According to HSE06+D3, Br2 Cl4 Ti3 (P1, no. 1) has an enthalpy of mixing ΔH$_{mix}$ from the R3m end members TiCl$_{2}$ and TiBr$_{2}$ of 4.507 meV atom⁻¹.
According to HSE06+D3, Br5 Cl1 Ti3 (Cm, no. 8) has an enthalpy of mixing ΔH$_{mix}$ from the R3m end members TiCl$_{2}$ and TiBr$_{2}$ of 4.067 meV atom⁻¹.